Simulation summary

HSE06 gives MoRuIrO₆ (P-3m1, trigonal) (at 6 GPa) a total magnetic moment per atom of 0.21 μB/atom.
HSE06 predicts that CsNpCuS3 (Cmcm) (+1% uniaxial strain along [010]) has a total magnetic moment per atom of 0.50 μB/atom.
r2SCAN gives FeCo₅Ga₄ (P4/mmm, tetragonal) (+1.6% biaxial strain in the (100) plane) a total magnetic moment per atom of 0.62 μB/atom.
HSE06 predicts that NpOs₂Si₂ (I4/mmm, tetragonal) has a total magnetic moment per atom of 0.76 μB/atom.
r2SCAN predicts that Fe₂MnPd (Fm-3m, cubic) (at 15 GPa) has a total magnetic moment per atom of 2.43 μB/atom.
LDA gives W2FeB2 (P4/mbm) (+0.5% uniaxial strain along [001]) a total magnetic moment per atom of 0.29 μB/atom.
r2SCAN predicts that Mn3STe2 (Imm2) (on the lattice of Zn3STe2) has a total magnetic moment per atom of 2.49 μB/atom.
HSEsol predicts that CaFe3O4 (Pm-3m) (spins parallel) has a total magnetic moment per atom of 1.50 μB/atom.